Simulation summary

Within r²SCAN ΔSCF, a Ga atom (neighbours O at 1.90, 1.95, 1.98 and 2.03 Å; H at 1.69 Å; nearest metal Zn at 2.82 Å; 1.69 Å from the defect) at an O vacancy with one H 3.9 Å away (charge -1; as H on metal; the missing O was bonded to 1 Ga and 3 Zn; the metals nearest to the vacant site are Ga at 1.6 Å, Zn at 1.6 Å, Ga at 2.0 Å, Ga at 3.2 Å and Ga at 3.3 Å) in amorphous In-Ga-Zn-O (In:Ga:Zn = 1:3:2) (remark: not checked against measurements; a learned potential made the glass; it may ionize in a larger cell; metals trap two of the electrons, and in HSE06 such forms are almost never as stable as charge +1; without the cell's charged background, about 0.2 eV higher per unit of positive charge) is found to have a Ga 2p XPS binding energy shift vs. the mean over Ga atoms in the defect-free film of 0.02 eV.

Within rev-vdW-DF2, the reaction Ru(PhEt)(chd)* → Ru(chd)* + PhEt* on Ru(10-15) precovered with 5.9 O per nm² (1.69 nm² cell, PhEt: ethylbenzene, chd: 1,3-cyclohexadiene) (remark: this method missed its lab check on clean surfaces' barriers; a bond is so stretched that an adsorbate may be little more than its pieces; the layer rearranges into a higher form than its reference, and a lower one may exist; the search may have missed a lower arrangement of the layer; the top lies below the separated reactants or products) is found to have an Ea from the adsorbed reactant of -0.02 eV.

HF-loaded (6.1 per nm²) GaN(10-10) with one NH₂ bound to each top Ga and one H bound to each top N (A = 0.99 nm² per surface cell) was studied in r²SCAN+rVV10, where its avg. Bader partial charge, added H on 1 N equals 0.41 e and its d_H-N (avg.), added H bound to 1 N equals 1.022 Å.

Within HSE06, Ag(Mg) in cubic MgO (Fm-3m, no. 225) (charge 0, spin 1/2, about D4h symmetry, nucleus: Mg with 6 O at 1.99 to 2.12 Å, 4.25 Å from the atom with the most spin, mean of 4 alike) is found to have a ²⁵Mg nuclear quadrupole coupling constant of -5.71 MHz, an asymmetry of the EFG tensor of 0.06, a ∫(ρ↑ − ρ↓) dV over the atom's Voronoi cell of 0.002 electrons and an atomic p spin population ρp (PAW sphere) of 0.001 electrons.

Within r²SCAN+rVV10 on rev-vdW-DF2 geometries, an ordered monolayer of the thiol C6HF5S (R-SH → RS* + ½ H2, R = pentafluorophenyl) on adsorbate-free Ta(110) surface (2-molecule cell, 3.26 molecules/nm²) (remark: not checked against measurements) is found to have a work function Φ of the uncoated substrate of 5.02 eV.

Within LAK on r²SCAN geometries, an O atom (bonded to 4 In at 2.15 to 2.26 Å) in amorphous In-Ga-Zn-O (In:Ga:Zn = 3:1:1) (undefected host, quenched structure no. 7) (remark: such values missed their lab check; a learned potential made the glass) is found to have a NQCC C_Q for ¹⁷O of -1.75 MHz.

Within PBE0-D3(BJ)//ωB97X-D3(BJ), the reactant complex of the gas-phase ligand exchange Co(acac)2 + SiH2I2 → Co(acac)I + SiH2IOC(CH3)(CHC(CH3)(O)) (quartet; acac: acetylacetonate) (remark: not checked against measurements) is found to have an enthalpy change from the free reactants at 298 K of -26.4 kJ mol⁻¹.

A Zn atom (bonded to 4 O; 3.93 Å from the defect) at an O vacancy with one H 2.4 Å away (charge -1; as H on metal; the missing O was bonded to 1 Ga and 3 Zn; the metals nearest to the vacant site are Zn at 1.6 Å, Ga at 1.8 Å, Zn at 2.0 Å, Zn at 2.5 Å and Zn at 3.5 Å) in amorphous Ga-Zn oxide (Ga:Zn = 1:2) was studied in LAK on r²SCAN geometries (remark: such values missed their lab check; a learned potential made the glass; metals trap two of the electrons, and in HSE06 such forms are almost never as stable as charge +1), where its ⁶⁷Zn NQCC (C_Q) equals 24.2 MHz.

Within RPBE//rev-vdW-DF2, PF₃ on Si-terminated IrSi(011) (cell axes b < a < c) pre-covered with 10.2 P/nm² (lateral cell area: 1.57 nm²) (remark: the same calculation in rev-vdW-DF2 missed its lab check on clean surfaces; the surface itself rearranges; the layer rearranges into a higher form than its reference, and a lower one may exist) is found to have an E_ads (negative if bound) of 0.36 eV and a change in adsorption energy relative to the clean surface (positive = weaker binding) of 1.07 eV.

Ti(La) in rhombohedral LaAlO₃ (R-3c, no. 167) was studied in DD-RSH-CAM (remark: this method missed its lab check), where its max. stable charge state q equals 1 e and its lowest stable net charge equals -1 e.

Within r²SCAN+rVV10 on rev-vdW-DF2 geometries, an ordered monolayer of the alcohol C4H10O (R-OH → RO* + H*, R = butyl, H* on a surface anion) on bare tetragonal SrTiO3(001), SrO-ended (3-molecule cell, 4.95 molecules/nm²) (remark: not checked against measurements) is found to have a SAM formation energy per molecule vs the unfunctionalized surface and gas-phase precursor (negative if exothermic) of -1.56 eV.

Within r2SCAN, the O atom (of those within 4 Å) whose 1s level changes most at interstitial H (charge -1) in amorphous oxide of In and Ga in the atomic ratio 1:1 (remark: such values missed their lab check; a learned potential made the glass; some sites include a lasting rearrangement of the glass; most sites probably have a lower form) is found to have a 4-site mean of the magnitude of C_Q = eQV_zz/h for O-17 bound to 2 In and 2 Ga of 2.97 MHz, a 5-site mean of the magnitude of C_Q = eQV_zz/h for O-17 bound to 3 In and 1 Ga of 2.86 MHz and a 11-site mean of the magnitude of C_Q = eQV_zz/h for O-17 bound to 1 In and 2 Ga of 5.01 MHz.

SiH₃SiH₂ on EtCp-covered Ni/Si-terminated NiSi(111) (1.9 EtCp per nm²) (lateral cell area: 1.54 nm²) was studied in RPBE//rev-vdW-DF2 (remark: the same calculation in rev-vdW-DF2 missed its lab check on clean surfaces; the clean surface's cell may differ in width), where its change in adsorption energy relative to the clean surface (positive = weaker binding) equals 0.12 eV.

A surface Zn atom (bonded to 3 O, and to O of the adsorbate; 1.1 Å below the adsorbate-free surface's top heavy atom; one of 2 alike) beside the adsorbed product of the step OH* + AcOH → OAc* + H2O on hydroxylated (0001) slab of wurtzite ZnO (bridging OH: 5.6 nm⁻²) (coverage = 0.92/nm2) was studied in r²SCAN ΔSCF on r²SCAN+rVV10 geometries (remark: the slab has an unscreened polarization field; the product may have lower forms), where its Zn 2p3/2 XPS shift due to final-state effects, measured from the substrate's own peak equals 0.35 eV.

Ga(Al)-Hf(Al) in θ-Al₂O₃ (C2/m, no. 12) (charge 0, spin 1/2, on the Al site with 4 O at a mean 1.77 Å and the Al site with 6 O at a mean 1.93 Å, about C1 symmetry, nucleus: O with 2 Al at 1.77 to 1.83 Å and 1 Hf at 2.03 Å, 2.03 Å from the atom with the most spin) was studied in HSE06 (remark: this charge is never the stable one), where its ¹⁷O HFC principal value Aii (lowest in magnitude) equals -19.8 MHz, its intermediate-magnitude principal value of the ¹⁷O hyperfine tensor equals -20.3 MHz, its largest-magnitude principal value of the ¹⁷O hyperfine tensor equals -41.4 MHz and its core-polarisation term of the isotropic ¹⁷O HFCC equals 4.18 MHz.

A Co atom (in C6H5CoO; bonded to 6 C, and to 2 Pt of the surface) of the adsorbed product of the step CoCp(CO)2 → Co(C5H5)(CO)* + CO* on bare Pt(111) slab (coverage = 0.94/nm2) was studied in r²SCAN+rVV10 (remark: not fully relaxed in its magnetic state; the product may have lower forms), where its shortest Co–C bond equals 1.87 Å, its longest Co–C bond equals 2.11 Å, its shortest Co–Pt bond length to the surface equals 2.49 Å, its max. Co-Pt bond length (adsorbate-substrate) equals 2.64 Å and its Δz above the uppermost heavy atom of the adsorbate-free surface equals 2.1 Å.

A surface O atom (bonded to 2 Ti, and to Al of the adsorbate; level with the adsorbate-free surface's top heavy atom) beside intact adsorbed AlEt3 on clean anatase TiO₂(101) surface (coverage = 0.86/nm2) was studied in r²SCAN+rVV10 (remark: at best metastable, as a reacted form is lower), where its shortest O–Ti bond equals 1.87 Å, its longest O–Ti bond equals 1.95 Å and its length of the O-Al bond to the adsorbed species equals 1.82 Å.

Within r2SCAN, Cᵢ in beta-SiC (3C polytype, charge +2, D2d symmetry, local vibrational mode: the highest of 2, mainly a stretch of C-C) is found to have a fractional contribution of the defect's carbon atom to the kinetic energy of the mode of 0.50, a modal kinetic energy fraction (one C at 1.26 Å from the defect C) of 0.50 and a vibration angle of the defect's C atom from a ⟨100⟩ direction of 1 °.

Within rev-vdW-DF2//r²SCAN+rVV10, RuCp2 adsorbed on AlN(0001), with OH on three in four of the top Al atoms and H2O on the rest (molecular adsorption, coverage 1.00 nm⁻²) (remark: not checked against measurements; the slab has an unscreened polarization field; the surface is metastable, as it has a lower form; a bond of the surface opens) is found to have an adsorption energy E_ads (negative = exothermic) of -0.46 eV.

Within ωB97M-V//r²SCAN+rVV10, N2H4 adsorbed on fluorinated monoclinic ZrO2(-111), with 18.0 F per nm² (coverage 0.75 per nm², intact) (remark: not checked against measurements; the surface is metastable, as it has a lower form; a bond of the surface opens) is found to have an adsorption energy E_ads (negative = exothermic) of -1.47 eV.

The band of the O-H stretch of OH bonded to Si and Y (one mode per cell) at the reacting site before the step Y-O-H* + HfCl4 → Y-O-HfCl3* + HCl (earlier: YCp3 binds at O-H and loses Cp as CpH, then H2O replaces the grafted group's Cp with OH, releasing CpH (twice)) on α-cristobalite SiO₂(101) surface with 4.9 single silanol groups per nm² (A_cell = 1.6 nm²) was studied in r²SCAN+rVV10 (remark: such values missed their lab check in r2SCAN+rVV10; one OH had gained or lost an atom beforehand, which the equation doesn't show; noisy force constants), where its harmonic vibrational wavenumber ν̃ equals 3832 1/cm, its anharmonic frequency (Morse estimate) equals 3647 1/cm and its ν̃_harm with H replaced by ²H equals 2791 1/cm.

an isolated slab with 8 metal-atom layers built from bulk ferroelectric Pca21 HfO₂ in the (011) orientation (polar c axis, -3% in-plane biaxial strain, 1 OH⁻ on the P+ face and 1 H⁺ on the P− face per 35 Å²) was studied in LDA on r²SCAN+rVV10 geometries (remark: not checked against measurements; the bare film is only metastable; it may have no barrier to the lower form; only metastable), where its reaction energy relative to the bare film per pair of charges added to the surfaces, with uptake of H₂O (negative if favorable) equals -4.972 eV.

S at the Ru(0001)/Ta-terminated WC-type TaN(0001) coincidence interface (one impurity atom per 1.01 nm², near-coincidence match of 16:13 surface cells, in-plane rotation 13.9°, misfit accommodated by straining TaN 2.2% and 2.2%) was studied in r2SCAN (remark: this method missed its lab check; an idealized interface, with no sites tried inside the TaN; the host has moments that may be an artifact; the conductor would break within itself first), where its Rice-Wang change in cleavage work per impurity atom (negative when embrittling), impurity left on the Ru side of the cleaved interface equals -2.98 eV and its change in work of separation per unit area (solute on the Ru fracture surface) equals -0.47 J/m2.

Within r²SCAN+rVV10, HfO₂ (polar orthorhombic, No. 29) doped with Al on 6.25% of cation sites and H on 3.12% of anion sites (fully relaxed, one Hf₃₀Al₂O₆₂H₂ special quasirandom structure (SQS), single-domain, x_1 along the long axis and x_3 along P, with P referenced to fluorite) (remark: not checked against measurements) is found to have a piezoelectric coefficient d33 of -2.9 pm/V, a piezoelectric coefficient d31 of -3.3 pm/V, a piezoelectric coefficient d32 of -1.7 pm/V, a piezoelectric coefficient d15 of -3.8 pm/V, a piezoelectric coefficient d24 of 6.4 pm/V and a d33,f of a substrate-clamped film along the c axis of -4.39 pm/V.

Within rev-vdW-DF2//r²SCAN+rVV10, the removal of one surface atom as IrO3(g) on initially bare Ir(111), after adsorbing 3.9 O per nm² (0.76 nm² cell) (remark: not checked against measurements; an upper bound) is found to have a removal energy at the easiest site found, with any ligands taken from the surface of 6.58 eV.

Within r²SCAN with semicore states, a Ga atom (bonded to 5 O at 1.87 to 2.10 Å) in amorphous In-Ga oxide (In:Ga = 2:1) (defect-free, quenched sample 4) (remark: such values missed their lab check; a learned potential made the glass) is found to have a ⁷¹Ga quadrupolar coupling constant C_Q of 11.6 MHz.

Within LAK ΔSCF on r²SCAN geometries, an O atom (neighbours Ga at 1.82 Å (which has 4 O), Ga at 1.84 Å (4 O), Zn at 2.09 Å (5 O)) in amorphous In-Ga-Zn-O (In:Ga:Zn = 2:3:1) (undefected host, quenched structure no. 5) (remark: not checked against measurements; a learned potential made the glass) is found to have an O 1s XPS binding energy shift vs. the mean over O atoms in the defect-free film of 0.12 eV.

Within ωB97M-V/SMD//B3LYP-D4, HF₂⁻ attack in aqueous solution that breaks the Si–Si bond of SiH-Si below the dimer of a nine-atom Si(100) cluster passivated with hydrogen (3 additional explicit H₂O, etchant at 1 mol L⁻¹, associative reaction path) (remark: this method missed its lab check) is found to have a relative electronic energy of the pre-reactive complex (separated reactants set to zero) of -22.8 kJ mol⁻¹, an electronic energy of TS1 (Si–F bond formation and 2 H transfers) relative to the separated reactants of 8.4 kJ mol⁻¹, an electronic energy of INT (adduct) relative to infinitely separated reactants of 5.0 kJ mol⁻¹, a ΔE(TS2) relative to separated reactants, Si-Si bond cleavage with H transfer of 50.1 kJ mol⁻¹ and an electronic energy of the exit-channel complex relative to the separated-reactant asymptote of -115.7 kJ mol⁻¹.

the reaction Rh(C2H4)2(Cp)* → Rh(cyclo[CCHCHCHCH])(C2H4)2* + H* on Rh(111) precovered with 7.6 CO per nm² (lateral cell area: 1.57 nm²) was studied in harmonic transition-state theory on rev-vdW-DF2 (remark: this method missed its lab check on clean surfaces' barriers; may be too fast, as any rise to the separated fragments isn't counted), where its log10 of the forward rate constant in s⁻¹ at 200 °C equals 4.6, its log10 of the forward rate constant in s⁻¹ at 300 °C equals 6.2 and its log10 of the forward rate constant in s⁻¹ at 400 °C equals 7.2.

Within PBE0-D3(BJ)//ωB97X-D3(BJ), the product complex of the gas-phase ligand exchange AlH2Cl + SiH4 → AlH3 + SiH3Cl (singlet) (remark: not checked against measurements) is found to have an enthalpy change from the free reactants at 298 K of 40.2 kJ mol⁻¹.

Within r2SCAN, the polar Pca2₁ phase of ZrO₂ with 6.25 cat.% Ca and 6.25 cat.% W (fully relaxed, one Zr₂₈Ca₂W₂O₆₄ SQS, uniform switching through the tetragonal P4_2/nmc structure) (remark: not checked against measurements) is found to have a transition-state energy for polarization switching, relative to the initial polar state of 17.2 meV per formula unit, a reaction energy of polarization switching, E_final − E_initial, without dopant rearrangement of -8.6 meV per formula unit and a c-axis spontaneous polarization, half the polarization change on switching of 49.7 μC/cm2.

Within r2SCAN, an In atom (bonded to 5 O and 1 H; to 6 O without the defect; 2.08 Å from the defect) at an O vacancy holding one H (charge -1; as H on metal; the missing O was bonded to 2 In and 2 Zn; nearest metals Zn at 1.8 Å, In at 2.3 Å, In at 2.4 Å, Zn at 2.7 Å and Zn at 3.6 Å) in amorphous oxide of In and Zn in the atomic ratio 1:5 (remark: such values missed their lab check, which had only other elements; a learned potential made the glass; it may ionize in a larger cell; metals trap two of the electrons, and in HSE06 such forms are almost never as stable as charge +1) is found to have a nuclear quadrupole interaction constant C_Q(¹¹⁵In) of -334 MHz and an asymmetry ηQ of the quadrupole coupling tensor of 0.24.